When Ba3O2 [P4/nmm] is calculated with rev-vdW-DF2, the theoretical band gap is 0.0 eV.
We ran B3LYP on Hg3SnO2F6 [R-3m] and found that its net magnetic moment is 0.0 μB/atom.